1. Hf3Zr2N5 (space group R-3m, no. 166): PET-OMAD-S (machine-learned potential) formation energy -1.96 eV per atom
2. Cd2SSe (space group I212121): PBEsol formation energy -0.59 eV per atom
3. Ge2Sc2S5 (space group P-3m1, no. 164): LDA formation energy -1.30 eV per atom
4. Al2NAs (space group P3m1): r²SCAN+D3(BJ) (remark: doubtful: it includes the strain energy of another functional's geometry) formation energy -0.64 eV per atom
5. CuIn (space group P4/mmm): SevenNet-0 (machine-learned potential) formation energy 0.11 eV per atom
6. Pb2SnTiO6 (space group Amm2): PBE formation energy -1.85 eV per atom
7. HfZrSn2S8 (space group C2/m, no. 12): PBE formation energy -0.90 eV per atom
8. MoTiS4 (space group P-3m1, no. 164): SCAN (remark: doubtful: it includes the strain energy of another functional's geometry) formation energy -1.12 eV per atom
9. ZrTaSi2 (space group Immm, no. 71): PBE (remark: doubtful: it includes the strain energy of another functional's geometry) formation energy -0.37 eV per atom
10. K5NCl2 (space group P4/mmm, no. 123): SevenNet-0 (machine-learned potential) formation energy -0.76 eV per atom
11. K2PbCuI6 (space group Fm-3m, no. 225): revPBE formation energy -0.91 eV per atom
12. BiInO2S (space group I4mm): SevenNet-l3i5 (machine-learned potential) formation energy -0.99 eV per atom
13. Ni8GeSi7 (space group Cm, no. 8): PBE formation energy -0.47 eV per atom
14. RuCo2NiSi4 (space group R-3m, no. 166): WC (remark: doubtful: it includes the strain energy of another functional's geometry) formation energy -0.48 eV per atom
15. WMoSe6 (space group P4/mmm, no. 123): LDA (remark: doubtful: it includes the strain energy of another functional's geometry) formation energy 0.25 eV per atom
16. Hf2ZrSSe5 (space group P3m1, no. 156): PBE+D3(BJ) formation energy -1.39 eV per atom
17. BaSrZn2Ge2 (space group P-6m2, no. 187): LAK (remark: doubtful: it includes the strain energy of another functional's geometry) formation energy -0.51 eV per atom
18. Cd3HgZn2Te6 (space group P3m1, no. 156): LDA (remark: doubtful: it includes the strain energy of another functional's geometry) formation energy -0.27 eV per atom
19. RuPC (space group Pmm2, no. 25): PBE formation energy 0.53 eV per atom
20. CaSc2FeO6 (space group R-3): PBEsol formation energy -2.72 eV per atom
21. Sc2In3AlN6 (space group Cm, no. 8): PET-OMat-S (machine-learned potential) formation energy -0.64 eV per atom
22. GeSb2Se4 (space group R-3m, no. 166): rVV10 formation energy -0.04 eV per atom
23. RbLiS2 (space group P3m1, no. 156): PBE formation energy -0.77 eV per atom
24. PbGeHf2O6 (space group P4/mmm, no. 123): SevenNet-l3i5 (machine-learned potential) formation energy -2.35 eV per atom
25. TiSiO4 (titanium orthosilicate) (space group P-3m1, no. 164): SCAN (remark: doubtful: it includes the strain energy of another functional's geometry) formation energy -3.08 eV per atom
26. OsSe2 (osmium diselenide) (space group Pnnm, no. 58): PBEsol formation energy -0.23 eV per atom; vs experiment: OsSe2 (cubic, Pa-3): formation enthalpy = -120.1 kJ/mol, or -0.4149 eV/atom (298 K)
27. AuAg3In (space group R3m, no. 160): LDA (remark: doubtful: it includes the strain energy of another functional's geometry) formation energy 0.02 eV per atom
28. Fe13Ge3 (space group Pm-3m): SevenNet-0 (machine-learned potential) formation energy -0.13 eV per atom
29. In2AlP3 (space group P3m1): PET-OMat-S (machine-learned potential) formation energy -0.34 eV per atom
30. InAl3Sb4 (space group Pm, no. 6): revPBE (remark: doubtful: it includes the strain energy of another functional's geometry) formation energy -0.16 eV per atom
31. Ga3PAs2 (space group Cm, no. 8): PBEsol formation energy -0.34 eV per atom
32. TaOTe (space group Cmmm): PBE formation energy -1.14 eV per atom